First-principles data

At the r²SCAN+rVV10 level, wurtzite AlN with Mg on 25% of the cation sites and Ta on 12.5% of the cation sites ((0001) film at -1% biaxial strain, one quasi-random Al30Mg12Ta6N48 cell) shows a volume per cation of 22.39 Å3, a c/a ratio of 1.600, an internal parameter u averaged over the cell of 0.3825 and an average biaxial film stress σf (compressive negative) of -3.5 GPa.